Computed values

r2SCAN with HSE06's opening gives amorphous SiO2/largely crystalline HfO2 with an oxide layer of Ba, at 3.6×10¹⁴ cations/cm² (remark: a learned potential made the glass; this method failed its lab check) a computed slab gap of 4.843 eV.

r2SCAN with HSE06's opening gives amorphous SiO2/largely crystalline HfO2 with a layer of Sc-Bi oxide containing 75% Sc and 25% Bi (remark: a learned potential made the glass) a computed slab gap of 4.745 eV.

r2SCAN with HSE06's opening gives amorphous SiO2/largely crystalline HfO2 with an oxide layer of 75% Ba and 25% B (remark: a learned potential made the glass) a computed slab gap of 4.671 eV.

r2SCAN with HSE06's opening gives amorphous SiO2/largely crystalline HfO2 with an oxide layer of 50% Al and 50% Eu (remark: a learned potential made the glass; 4f levels left out) a computed slab gap of 5.041 eV.

r2SCAN with HSE06's opening gives amorphous SiO2/largely crystalline HfO2 with an oxide layer of 50% Dy and 50% Y (remark: a learned potential made the glass; 4f levels left out) a computed slab gap of 4.997 eV.

r2SCAN with HSE06's opening gives amorphous SiO2/largely crystalline HfO2 with a layer of Zr-Pb oxide containing 75% Zr and 25% Pb (remark: a learned potential made the glass) a computed slab gap of 4.810 eV.

r2SCAN with HSE06's opening predicts that amorphous SiO2/largely crystalline HfO2 with a layer of V-Be oxide containing 75% V and 25% Be (remark: a learned potential made the glass) has a computed slab gap of 3.039 eV.

r2SCAN with HSE06's opening gives amorphous SiO2/largely crystalline HfO2 with a layer of Li-Eu oxide containing 75% Li and 25% Eu (remark: a learned potential made the glass; 4f levels left out) a computed slab gap of 5.088 eV.

r2SCAN with HSE06's opening predicts that amorphous SiO2/largely crystalline HfO2 with a layer of Ba-W oxide containing 75% Ba and 25% W (remark: a learned potential made the glass) has a computed slab gap of 4.349 eV.

r2SCAN with HSE06's opening gives amorphous SiO2/largely crystalline HfO2 with a layer of Sn-Ga oxide containing 75% Sn and 25% Ga (remark: a learned potential made the glass) a computed slab gap of 3.740 eV.

r2SCAN with HSE06's opening gives amorphous SiO2/largely crystalline HfO2 with a layer of Ti-Li oxide containing 75% Ti and 25% Li (remark: a learned potential made the glass) a computed slab gap of 4.194 eV.

r2SCAN with HSE06's opening predicts that amorphous SiO2/largely crystalline HfO2 with an oxide layer of 75% Ce and 25% Nb (remark: a learned potential made the glass) has a computed slab gap of 2.620 eV.

r2SCAN with HSE06's opening predicts that amorphous SiO2/largely crystalline HfO2 with a layer of Pa-Eu oxide containing 75% Pa and 25% Eu (remark: a learned potential made the glass; 4f levels left out) has a computed slab gap of 4.254 eV.

r2SCAN with HSE06's opening predicts that amorphous SiO2/largely crystalline HfO2 with a layer of C-La oxide containing 75% C and 25% La (remark: a learned potential made the glass) has a computed slab gap of 4.748 eV.

r2SCAN with HSE06's opening gives amorphous SiO2/largely crystalline HfO2 with a layer of Be-P oxide containing 50% Be and 50% P (remark: a learned potential made the glass) a computed slab gap of 4.836 eV.

r2SCAN with HSE06's opening predicts that amorphous SiO2/largely crystalline HfO2 with an oxide layer of Nd (remark: a learned potential made the glass; 4f levels left out) has a computed slab gap of 4.912 eV.

r2SCAN with HSE06's opening predicts that the AgO_x-layered amorphous SiO2/largely crystalline HfO2 stack (remark: a learned potential made the glass) has a computed slab gap of 3.003 eV.

r2SCAN with HSE06's opening gives amorphous SiO2/largely crystalline HfO2 with a layer of Sr-Pr oxide containing 75% Sr and 25% Pr (remark: a learned potential made the glass; 4f levels left out) a computed slab gap of 4.859 eV.

r2SCAN with HSE06's opening predicts that amorphous SiO2/largely crystalline HfO2 with an oxide layer of 50% Al and 50% Ce, at 10.9×10¹⁴ cations/cm² (remark: a learned potential made the glass; this method failed its lab check) has a computed slab gap of 2.591 eV.

r2SCAN with HSE06's opening predicts that amorphous SiO2/largely crystalline HfO2 with an oxide layer of 50% Ga and 50% V (remark: a learned potential made the glass) has a computed slab gap of 3.212 eV.

r2SCAN with HSE06's opening gives an a-SiO2/largely crystalline HfO2 stack with a dipole layer of 50% Ba/50% Tl oxide, 10.9×10¹⁴ cations cm⁻² (remark: a learned potential made the glass; this method failed its lab check) a computed slab gap of 3.372 eV.

r2SCAN with HSE06's opening predicts that amorphous SiO2/largely crystalline HfO2 with a layer of Dy-Ti oxide containing 50% Dy and 50% Ti (remark: a learned potential made the glass; 4f levels left out) has a computed slab gap of 4.385 eV.

r2SCAN with HSE06's opening predicts that amorphous SiO2/largely crystalline HfO2 with a layer of Mg-Sc oxide containing 50% Mg and 50% Sc (remark: a learned potential made the glass) has a computed slab gap of 4.989 eV.

r2SCAN with HSE06's opening predicts that amorphous SiO2/largely crystalline HfO2 with an oxide layer of 75% Al and 25% Sr (remark: a learned potential made the glass) has a computed slab gap of 4.908 eV.